(010) CuAlSSe surface (space group Cc, no. 9), 11.5 Å film by r²SCAN → electron affinity χ 3.7 eV
Sb2Se2Te (space group R-3m), Pt substituting for Sb, 1 in 26 by r²SCAN (remark: doubtful: it includes the strain energy of another functional's geometry) → ΔE_sub 0.5 eV
(010) In2Ga2P3As surface (space group Cm, no. 8), 10.1 Å film by HISS → electron affinity χ 3.6 eV
LiBaBiI6 (space group P312, no. 149) by r²SCAN → CBM effective mass 0.69 m_e
(100) RbSrSb surface (space group P4/nmm, no. 129), 8.4 Å film by vdW-DF2 → VBM depth below vacuum 2.8 eV
delafossite CuAlO2 (space group R-3m) by PBEsol+DMFT → max. long-lived d moment (PM state) 0.009 μ_B, largest instantaneous d-electron local moment 0.365 μ_B
MgLaZnIn2 (space group I-4m2), neutral Zn vacancy, 25-atom cell by PBEsol → mean density of states in a window of roughly ±0.4 eV centred on E_F 0.477 states/eV per atom
NaAuPbTe2 (space group P-1, no. 2), Sr_Pb, 1 in 6 by PBEsol → computed largest energy gap near the Fermi level 1.035 eV, computed E_gap (HOMO-LUMO) 1.035 eV